DFT results

formula  system  functional  remark  infrared intensity per cell for polarization perpendicular to the surface [km/mol]
clean Si(111)-2×2 with adatoms  band of the rock of PH2 bonded to Si (one mode per cell) at the reacting site after the step PH3(g) → PH2* + H* (at an adatom and the nearest rest atom (bare Si and bare Si)), computational cell 1.5 nm² in area  GGA-PBEsol  not checked against measurements; the product may have lower forms  0.0
amorphous SiO2 with 4.1 OH per nm²  band of the bend of CH bonded to two C and Hf (the 2nd highest in wavenumber of 6 such; one mode per cell) at the reacting site after the step O-H* + O-Hf(C5H5)(NMe2)2* → (O)2Hf(C5H5)(NMe2)* + HNMe2 (earlier: HfCp(NMe2)3 binds at O-H and loses NMe2 as HNMe2), 1.5 nm² cell  GGA-PBEsol  not checked against measurements; one small patch, and a learned potential made the glass; the product may have lower forms  0.1